According to r²SCAN, an O atom (bonded to 1 In and 2 Ga; 2.54 Å from the defect) at interstitial H (charge +1; as a hydroxyl; nearest metals Ga at 2.4 Å, In at 2.6 Å, Ga at 2.8 Å, Ga at 2.9 Å and In at 3.0 Å) in amorphous In-Ga oxide (In:Ga = 2:1) (remark: not checked against measurements; a learned potential made the glass; without the cell's charged background, about 0.2 eV higher per unit of positive charge; with the core hole its sign may differ) has an O 1s binding energy shift without final-state effects, relative to the O average in the defect-free film of 0.05 eV and an O 1s binding energy shift without final-state effects, relative to the same atom in the absence of the defect of 0.04 eV.
At the r²SCAN level, an O atom (bonded to 3 In and 1 Zn; 3.74 Å from the defect) at interstitial H (charge -1; as H on metal; nearest metals In at 1.9 Å, In at 1.9 Å, In at 3.1 Å, In at 3.3 Å and Zn at 3.4 Å) in amorphous In-Zn mixed oxide with a molar In-to-Zn ratio of 5:1 (remark: not checked against measurements; a learned potential made the glass; usually not the lowest form at this charge; without the cell's charged background, about 0.2 eV higher per unit of positive charge; with the core hole its sign may differ) shows an O 1s binding energy shift without final-state effects, relative to the O average in the defect-free film of 0.08 eV and an O 1s binding energy shift without final-state effects, relative to the same atom in the absence of the defect of -0.07 eV.
At the r²SCAN level, an O atom (bonded to 3 Ga; 2.70 Å from the defect) at an O vacancy holding one H (charge -1; as H on metal; the missing O was bonded to 3 Ga; nearest metals Ga at 1.5 Å, Ga at 1.7 Å, Ga at 2.0 Å, Ga at 3.1 Å and Ga at 3.3 Å) in amorphous form of Ga2O3 (remark: not checked against measurements; a learned potential made the glass; metals trap two of the electrons; without the cell's charged background, about 0.2 eV higher per unit of positive charge; with the core hole its sign may differ) shows an O 1s binding energy shift without final-state effects, relative to the O average in the defect-free film of -0.02 eV and an O 1s binding energy shift without final-state effects, relative to the same atom in the absence of the defect of -0.14 eV.
At the r²SCAN level, an O atom (bonded to 3 Ga; 2.60 Å from the defect) at an O vacancy holding one H (charge +1; as H on metal; the missing O was bonded to 3 Ga; nearest metals Ga at 1.6 Å, Ga at 2.0 Å, Ga at 3.0 Å, Ga at 3.1 Å and Zn at 3.3 Å) in amorphous Ga-Zn mixed oxide with a molar Ga-to-Zn ratio of 5:1 (remark: not checked against measurements; a learned potential made the glass; includes a lasting rearrangement of the glass; without the cell's charged background, about 0.2 eV higher per unit of positive charge; with the core hole its sign may differ) shows an O 1s binding energy shift without final-state effects, relative to the O average in the defect-free film of 0.47 eV and an O 1s binding energy shift without final-state effects, relative to the same atom in the absence of the defect of 0.19 eV.
According to r²SCAN, an O atom (bonded to 2 In and 1 Ga; 3.20 Å from the defect) at interstitial H (charge +1; as a hydroxyl; nearest metals Ga at 2.2 Å, Ga at 2.4 Å, Ga at 2.7 Å, Ga at 2.7 Å and Ga at 2.8 Å) in amorphous In-Ga mixed oxide with a molar In-to-Ga ratio of 1:2 (remark: not checked against measurements; a learned potential made the glass; includes a lasting rearrangement of the glass; without the cell's charged background, about 0.2 eV higher per unit of positive charge; with the core hole its sign may differ) has an O 1s binding energy shift without final-state effects, relative to the O average in the defect-free film of -0.18 eV and an O 1s binding energy shift without final-state effects, relative to the same atom in the absence of the defect of 0.17 eV.
At the r²SCAN level, an O atom (bonded to 1 In and 2 Ga; 3.55 Å from the defect) at an O vacancy (charge 0; the missing O was bonded to 1 In and 2 Ga; nearest metals Ga at 1.3 Å, Ga at 1.4 Å, In at 2.6 Å, Ga at 3.3 Å and In at 3.7 Å) in amorphous In-Ga oxide (In:Ga = 1:5) (remark: not checked against measurements; a learned potential made the glass; with the core hole its sign may differ) shows an O 1s binding energy shift without final-state effects, relative to the O average in the defect-free film of -0.18 eV and an O 1s binding energy shift without final-state effects, relative to the same atom in the absence of the defect of 0.17 eV.
According to r²SCAN, an O atom (bonded to 1 Ga and 3 Zn; 3.32 Å from the defect) at interstitial H (charge -1; as H on metal; nearest metals Ga at 1.6 Å, Ga at 2.4 Å, Zn at 3.0 Å, Zn at 3.2 Å and Zn at 3.3 Å) in amorphous Ga-Zn mixed oxide with a molar Ga-to-Zn ratio of 1:2 (remark: not checked against measurements; a learned potential made the glass; usually not the lowest form at this charge; includes a lasting rearrangement of the glass; without the cell's charged background, about 0.2 eV higher per unit of positive charge; with the core hole its sign may differ) has an O 1s binding energy shift without final-state effects, relative to the O average in the defect-free film of 0.70 eV and an O 1s binding energy shift without final-state effects, relative to the same atom in the absence of the defect of -0.19 eV.
At the r²SCAN level, an O atom (bonded to 4 In; 2.81 Å from the defect) at an O vacancy (charge 0; the missing O was bonded to 4 In; nearest metals In at 1.4 Å, In at 2.1 Å, In at 2.2 Å, In at 2.5 Å and In at 3.8 Å) in amorphous In-Ga-Zn-O (In:Ga:Zn = 10:1:1) (remark: not checked against measurements; a learned potential made the glass; it may ionize in a larger cell; with the core hole its sign may differ) shows an O 1s binding energy shift without final-state effects, relative to the O average in the defect-free film of 0.23 eV and an O 1s binding energy shift without final-state effects, relative to the same atom in the absence of the defect of -0.07 eV.
According to r²SCAN, an O atom (bonded to 1 In and 2 Ga; 2.71 Å from the defect) at an O vacancy holding one H (charge -1; as H on metal; the missing O was bonded to 1 In and 2 Ga; nearest metals Ga at 1.7 Å, Ga at 2.1 Å, Ga at 2.5 Å, In at 3.2 Å and In at 3.4 Å) in amorphous In-Ga-Zn-O (In:Ga:Zn = 1:2:1) (remark: not checked against measurements; a learned potential made the glass; metals trap two of the electrons, and in HSE06 such forms are almost never as stable as charge +1; includes a lasting rearrangement of the glass; without the cell's charged background, about 0.2 eV higher per unit of positive charge; with the core hole its sign may differ) has an O 1s binding energy shift without final-state effects, relative to the O average in the defect-free film of -0.38 eV and an O 1s binding energy shift without final-state effects, relative to the same atom in the absence of the defect of -0.08 eV.
According to r²SCAN, an O atom (bonded to 3 In and 1 Ga; 3.05 Å from the defect) at an O vacancy holding two H (charge 0; as two H on metals; the missing O was bonded to 3 In and 1 Zn; nearest metals In at 2.0 Å, Zn at 2.1 Å, In at 2.2 Å, In at 2.3 Å and Zn at 3.6 Å) in amorphous In-Ga-Zn oxide (In:Ga:Zn = 2:1:2) (remark: not checked against measurements; a learned potential made the glass; with the core hole its sign may differ) has an O 1s binding energy shift without final-state effects, relative to the O average in the defect-free film of 0.21 eV and an O 1s binding energy shift without final-state effects, relative to the same atom in the absence of the defect of 0.07 eV.
According to r²SCAN, an O atom (bonded to 1 In and 2 Ga; 3.56 Å from the defect) at interstitial H (charge -1; as H on metal; nearest metals Zn at 1.6 Å, Ga at 1.8 Å, In at 3.1 Å, In at 3.3 Å and In at 3.3 Å) in amorphous In-Ga-Zn oxide (In:Ga:Zn = 3:1:1) (remark: not checked against measurements; a learned potential made the glass; usually not the lowest form at this charge; without the cell's charged background, about 0.2 eV higher per unit of positive charge; with the core hole its sign may differ) has an O 1s binding energy shift without final-state effects, relative to the O average in the defect-free film of -0.38 eV and an O 1s binding energy shift without final-state effects, relative to the same atom in the absence of the defect of -0.04 eV.
According to r²SCAN, an O atom (bonded to 3 In; 3.25 Å from the defect) at interstitial H (charge -1; as H on metal; nearest metals Ga at 1.8 Å, In at 2.1 Å, In at 2.3 Å, In at 3.0 Å and Ga at 3.3 Å) in amorphous In-Ga mixed oxide with a molar In-to-Ga ratio of 1:1 (remark: not checked against measurements; a learned potential made the glass; usually not the lowest form at this charge; without the cell's charged background, about 0.2 eV higher per unit of positive charge; with the core hole its sign may differ) has an O 1s binding energy shift without final-state effects, relative to the O average in the defect-free film of -0.48 eV and an O 1s binding energy shift without final-state effects, relative to the same atom in the absence of the defect of -0.18 eV.
At the r²SCAN level, an O atom (bonded to 1 Ga and 2 Zn; 3.97 Å from the defect) at interstitial H (charge +1; as a hydroxyl; nearest metals Zn at 2.4 Å, Zn at 2.6 Å, Ga at 2.6 Å, In at 2.8 Å and Ga at 2.8 Å) in amorphous In-Ga-Zn-O (In:Ga:Zn = 1:1:2) (remark: not checked against measurements; a learned potential made the glass; without the cell's charged background, about 0.2 eV higher per unit of positive charge; with the core hole its sign may differ) shows an O 1s binding energy shift without final-state effects, relative to the O average in the defect-free film of -0.32 eV and an O 1s binding energy shift without final-state effects, relative to the same atom in the absence of the defect of 0.20 eV.
According to r²SCAN, an O atom (bonded to 1 In, 1 Ga and 2 Zn; 3.27 Å from the defect) at an O vacancy with one H 3.4 Å away (charge -1; as H on metal; the missing O was bonded to 1 Ga and 2 Zn; the metals nearest to the vacant site are Zn at 1.6 Å, Zn at 1.7 Å, Zn at 2.1 Å, Zn at 2.2 Å and Zn at 3.3 Å) in amorphous In-Ga-Zn oxide (In:Ga:Zn = 1:1:4) (remark: not checked against measurements; a learned potential made the glass; it may ionize in a larger cell; metals trap two of the electrons, and in HSE06 such forms are almost never as stable as charge +1; includes a lasting rearrangement of the glass; without the cell's charged background, about 0.2 eV higher per unit of positive charge; with the core hole its sign may differ) has an O 1s binding energy shift without final-state effects, relative to the O average in the defect-free film of 0.40 eV and an O 1s binding energy shift without final-state effects, relative to the same atom in the absence of the defect of -0.34 eV.
According to r²SCAN, an O atom (bonded to 2 In and 2 Zn; 4.00 Å from the defect) at interstitial H (charge +1; as a hydroxyl; nearest metals In at 2.5 Å, In at 2.7 Å, In at 2.8 Å, Zn at 2.9 Å and Zn at 3.1 Å) in amorphous In-Ga-Zn-O (In:Ga:Zn = 2:1:3) (remark: not checked against measurements; a learned potential made the glass; without the cell's charged background, about 0.2 eV higher per unit of positive charge; with the core hole its sign may differ) has an O 1s binding energy shift without final-state effects, relative to the O average in the defect-free film of 0.18 eV and an O 1s binding energy shift without final-state effects, relative to the same atom in the absence of the defect of 0.18 eV.
At the r²SCAN level, an O atom (bonded to 2 In, 1 Ga and 1 Zn; 3.27 Å from the defect) at interstitial H (charge -1; as H on metal; nearest metals In at 1.8 Å, In at 2.7 Å, Zn at 2.8 Å, Zn at 2.9 Å and Zn at 3.5 Å) in amorphous In-Ga-Zn oxide (In:Ga:Zn = 2:1:1) (remark: not checked against measurements; a learned potential made the glass; usually not the lowest form at this charge; without the cell's charged background, about 0.2 eV higher per unit of positive charge; with the core hole its sign may differ) shows an O 1s binding energy shift without final-state effects, relative to the O average in the defect-free film of -0.01 eV and an O 1s binding energy shift without final-state effects, relative to the same atom in the absence of the defect of -0.03 eV.
At the r²SCAN level, an O atom (bonded to 1 In, 2 Ga and 1 Zn; 2.57 Å from the defect) at an O vacancy holding one H (charge -1; as H on metal; the missing O was bonded to 3 Ga and 1 Zn; nearest metals Ga at 1.5 Å, Ga at 1.8 Å, Zn at 2.2 Å, Ga at 2.4 Å and Zn at 3.4 Å) in amorphous In-Ga-Zn-O (In:Ga:Zn = 1:4:1) (remark: not checked against measurements; a learned potential made the glass; it may ionize in a larger cell; metals trap two of the electrons, and in HSE06 such forms are almost never as stable as charge +1; without the cell's charged background, about 0.2 eV higher per unit of positive charge; with the core hole its sign may differ) shows an O 1s binding energy shift without final-state effects, relative to the O average in the defect-free film of -0.14 eV and an O 1s binding energy shift without final-state effects, relative to the same atom in the absence of the defect of -0.25 eV.
At the r²SCAN level, an O atom (bonded to 2 In and 2 Zn; 3.14 Å from the defect) at an O vacancy (charge 0; the missing O was bonded to 2 In and 2 Zn; nearest metals Zn at 1.6 Å, Zn at 1.7 Å, In at 2.0 Å, In at 2.3 Å and Ga at 3.3 Å) in amorphous In-Ga-Zn-O (In:Ga:Zn = 5:1:3) (remark: not checked against measurements; a learned potential made the glass; the structure isn't a minimum in HSE06; with the core hole its sign may differ) shows an O 1s binding energy shift without final-state effects, relative to the O average in the defect-free film of -0.01 eV and an O 1s binding energy shift without final-state effects, relative to the same atom in the absence of the defect of 0.08 eV.
According to r²SCAN, an O atom (bonded to 3 In; 3.75 Å from the defect) at an O vacancy (charge +2; the missing O was bonded to 3 In and 1 Ga; nearest metals Ga at 2.0 Å, In at 2.3 Å, In at 2.7 Å, In at 2.8 Å and In at 3.1 Å) in amorphous In-Ga mixed oxide with a molar In-to-Ga ratio of 3:1 (remark: not checked against measurements; a learned potential made the glass; without the cell's charged background, about 0.2 eV higher per unit of positive charge; with the core hole its sign may differ) has an O 1s binding energy shift without final-state effects, relative to the O average in the defect-free film of -0.50 eV and an O 1s binding energy shift without final-state effects, relative to the same atom in the absence of the defect of -0.11 eV.
According to r²SCAN, an O atom (bonded to 2 Ga and 2 Zn; to 2 Ga and 1 Zn without the defect; 2.53 Å from the defect) at an O vacancy (charge 0; the missing O was bonded to 2 Ga and 1 Zn; nearest metals Ga at 1.2 Å, Ga at 1.6 Å, Zn at 2.1 Å, Zn at 2.8 Å and Ga at 3.2 Å) in amorphous Ga-Zn oxide (Ga:Zn = 1:1) (remark: not checked against measurements; a learned potential made the glass; with the core hole its sign may differ) has an O 1s binding energy shift without final-state effects, relative to the O average in the defect-free film of 0.32 eV and an O 1s binding energy shift without final-state effects, relative to the same atom in the absence of the defect of 0.09 eV.
According to r²SCAN, an O atom (bonded to 4 Zn; 3.47 Å from the defect) at interstitial H (charge -1; as H on metal; nearest metals Zn at 1.7 Å, Zn at 1.7 Å, Ga at 2.9 Å, Zn at 3.2 Å and Zn at 3.2 Å) in amorphous Ga-Zn mixed oxide with a molar Ga-to-Zn ratio of 1:5 (remark: not checked against measurements; a learned potential made the glass; usually not the lowest form at this charge; without the cell's charged background, about 0.2 eV higher per unit of positive charge; with the core hole its sign may differ) has an O 1s binding energy shift without final-state effects, relative to the O average in the defect-free film of -0.16 eV and an O 1s binding energy shift without final-state effects, relative to the same atom in the absence of the defect of -0.04 eV.
At the r²SCAN level, an O atom (bonded to 2 In and 2 Zn; 2.70 Å from the defect) at interstitial H (charge -1; as H on metal; nearest metals Zn at 1.6 Å, Zn at 1.7 Å, In at 3.1 Å, In at 3.4 Å and Zn at 3.4 Å) in amorphous In-Ga-Zn-O (In:Ga:Zn = 5:1:6) (remark: not checked against measurements; a learned potential made the glass; usually not the lowest form at this charge; includes a lasting rearrangement of the glass; without the cell's charged background, about 0.2 eV higher per unit of positive charge; with the core hole its sign may differ) shows an O 1s binding energy shift without final-state effects, relative to the O average in the defect-free film of -0.02 eV and an O 1s binding energy shift without final-state effects, relative to the same atom in the absence of the defect of -0.29 eV.
According to r²SCAN, an O atom (bonded to 2 Ga and 1 Zn; 3.73 Å from the defect) at an O vacancy (charge +2; the missing O was bonded to 3 Ga and 1 Zn; nearest metals Ga at 2.4 Å, Ga at 2.4 Å, Ga at 2.5 Å, Zn at 2.7 Å and Zn at 3.0 Å) in amorphous Ga-Zn mixed oxide with a molar Ga-to-Zn ratio of 2:1 (remark: not checked against measurements; a learned potential made the glass; includes a lasting rearrangement of the glass; without the cell's charged background, about 0.2 eV higher per unit of positive charge; with the core hole its sign may differ) has an O 1s binding energy shift without final-state effects, relative to the O average in the defect-free film of -0.12 eV and an O 1s binding energy shift without final-state effects, relative to the same atom in the absence of the defect of -0.06 eV.
At the r²SCAN level, an O atom (bonded to 3 In and 1 Zn; 2.99 Å from the defect) at an O vacancy with one H 3.1 Å away (charge -1; as H on metal; the missing O was bonded to 3 In; the metals nearest to the vacant site are In at 1.5 Å, In at 2.1 Å, In at 2.4 Å, Zn at 2.4 Å and In at 3.6 Å) in amorphous In-Zn mixed oxide with a molar In-to-Zn ratio of 2:1 (remark: not checked against measurements; a learned potential made the glass; it may ionize in a larger cell; metals trap two of the electrons, and in HSE06 such forms are almost never as stable as charge +1; includes a lasting rearrangement of the glass; without the cell's charged background, about 0.2 eV higher per unit of positive charge; with the core hole its sign may differ) shows an O 1s binding energy shift without final-state effects, relative to the O average in the defect-free film of 0.18 eV and an O 1s binding energy shift without final-state effects, relative to the same atom in the absence of the defect of -0.06 eV.